## G-phase MnAl<sub>12</sub>
OFR2 results
density of states N(E) averaged over approximately E<sub>F</sub> ± 0.4 eV: 0.290 states/eV per atom

## Pd<sub>4</sub>AgAuSn<sub>2</sub> (P4/nmm)
DFT (PBEsol) results
density of states N(E) averaged over approximately E<sub>F</sub> ± 0.4 eV: 0.403 states/eV per atom

## Hf<sub>3</sub>TaS<sub>2</sub>Te<sub>5</sub>Se (Pm), (010) in-plane biaxial strain of +3%, no out-of-plane cell relaxation
r²SCAN+D3(BJ) results
density of states N(E) averaged over approximately E<sub>F</sub> ± 0.4 eV: 0.383 states/eV per atom
strain energy per atom: 10.41 meV per atom
mean biaxial stress (tension positive): 1.877 GPa

## Sn<sub>5</sub>SiGe<sub>6</sub> (P3m1), (0001) in-plane biaxial strain of -3%, no out-of-plane cell relaxation
AM05 results
density of states N(E) averaged over approximately E<sub>F</sub> ± 0.4 eV: 0.099 states/eV per atom
strain energy per atom: 22.70 meV per atom
mean biaxial stress (tension positive): -4.675 GPa

## PtPd<sub>3</sub>Ni<sub>4</sub> (Cm), NSP calculation
DFT (PBEsol) results
density of states N(E) averaged over approximately E<sub>F</sub> ± 0.4 eV: 2.091 states/eV per atom
E − E(FM start): 70.96 meV per Ni atom

## Ni<sub>2</sub>Pd<sub>4</sub>Cu<sub>3</sub>In<sub>3</sub> (P3m1)
DFT-LDA results
density of states N(E) averaged over approximately E<sub>F</sub> ± 0.4 eV: 0.570 states/eV per atom

## HfZr5C3N3 (Cm), -1.2% biaxial strain in the (001) plane
DFT (PBEsol) results
density of states N(E) averaged over approximately E<sub>F</sub> ± 0.4 eV: 0.301 states/eV per atom
strain energy per atom: 5.750 meV per atom
mean biaxial stress (tension positive): -6.305 GPa

## LiNbIrAl (P-43m)
r2SCAN meta-GGA results
density of states N(E) averaged over approximately E<sub>F</sub> ± 0.4 eV: 0.323 states/eV per atom
energy relative to the F-43m ordering: 342.5 meV per atom

## Pt<sub>3</sub>NiTe<sub>8</sub> (R-3m)
DFT-LDA results
density of states N(E) averaged over approximately E<sub>F</sub> ± 0.4 eV: 0.430 states/eV per atom

## U3O8 (Cmmm), started as C222
OFR2 results
remark: doubtful
density of states N(E) averaged over approximately E<sub>F</sub> ± 0.4 eV: 0.438 states/eV per atom
spin polarisation of the electronic states near the Fermi level: 88.82 %

## Co3PdPt2 (Amm2), spins alternating (110) planes
HSE06 hybrid DFT results
density of states N(E) averaged over approximately E<sub>F</sub> ± 0.4 eV: 0.395 states/eV per atom
maximum spin magnetic moment on a single atom: 2.433 Bohr magnetons

## FePt<sub>2</sub> (I4<sub>1</sub>/amd), alternating spin-up and spin-down (110) planes
r2SCAN meta-GGA results
density of states N(E) averaged over approximately E<sub>F</sub> ± 0.4 eV: 0.815 states/eV per atom
maximum spin magnetic moment on a single atom: 3.521 Bohr magnetons
ΔE relative to the FM-initialized calculation: 181.5 meV per Fe atom

## Lu3O8 (P-62m), on the lattice of U3O8
HSE06 hybrid DFT results
remark: doubtful: this method may have relaxed the cell to another structure than the given one
density of states N(E) averaged over approximately E<sub>F</sub> ± 0.4 eV: 0.527 states/eV per atom

## Hf<sub>3</sub>NbO<sub>8</sub> (Cmmm), uniaxially strained by -2% along [001]
HSE06 hybrid DFT results
remark: doubtful: a missing or small moment may come from starting with too little spin, or none
density of states N(E) averaged over approximately E<sub>F</sub> ± 0.4 eV: 0.254 states/eV per atom

## NbW3Se7Te (P3m1), +3% uniaxial strain along [1-100]
optB88-vdW results
density of states N(E) averaged over approximately E<sub>F</sub> ± 0.4 eV: 0.246 states/eV per atom

## Ru<sub>6</sub>Al<sub>4</sub>CuNi (P3m1), at the lattice parameters of Ru<sub>6</sub>Co<sub>4</sub>CuNi
r²SCAN+rVV10 results
density of states N(E) averaged over approximately E<sub>F</sub> ± 0.4 eV: 0.616 states/eV per atom

## Ba<sub>2</sub>SrAl<sub>2</sub>SnO<sub>9</sub> (P-3m1)
DFT (PBEsol) results
density of states N(E) averaged over approximately E<sub>F</sub> ± 0.4 eV: 0.708 states/eV per atom

## Cu<sub>2</sub>CdSnTe<sub>4</sub> (Aem2)
r²SCAN+SOC results
density of states N(E) averaged over approximately E<sub>F</sub> ± 0.4 eV: 0.288 states/eV per atom

## Pd<sub>4</sub>Ni (R-3m), FM state
BEEF-vdW results
density of states N(E) averaged over approximately E<sub>F</sub> ± 0.4 eV: 1.559 states/eV per atom
spin polarisation of the electronic states near the Fermi level: -36.12 %
maximum spin magnetic moment on a single atom: 0.928 Bohr magnetons

## Y<sub>6</sub>AsP<sub>4</sub>Bi (C2/m), uniaxially strained by +0.8% along [001]
mBEEF results
density of states N(E) averaged over approximately E<sub>F</sub> ± 0.4 eV: 0.095 states/eV per atom

## Fe10SnGe (C2/m)
r2SCAN meta-GGA results
density of states N(E) averaged over approximately E<sub>F</sub> ± 0.4 eV: 0.590 states/eV per atom
spin polarisation of the electronic states near the Fermi level: -42.45 %
maximum spin magnetic moment on a single atom: 2.790 Bohr magnetons

## Nb4WMo3 (P4/mmm)
DFT (PBEsol) results
density of states N(E) averaged over approximately E<sub>F</sub> ± 0.4 eV: 0.676 states/eV per atom

## Cu<sub>2</sub>Sn<sub>2</sub>Te<sub>3</sub> (P2<sub>1</sub>/c), at p = 1 GPa
HSE06 hybrid DFT results
density of states N(E) averaged over approximately E<sub>F</sub> ± 0.4 eV: 0.176 states/eV per atom

## Y<sub>2</sub>Pd<sub>12</sub>BiP (I4/mmm)
DFT (PBEsol) results
density of states N(E) averaged over approximately E<sub>F</sub> ± 0.4 eV: 0.460 states/eV per atom